Simulation summary

With MS1, we obtain for a neutral Ca monovacancy (site 2 of 4) in orthorhombic Ca7 Ge1 N2 Sn2 in Cmmm, no. 65 (24-atom supercell, referenced to the pure elements) (remark: doubtful: it includes the strain energy of another functional's geometry) a defect formation energy of 2.58 eV.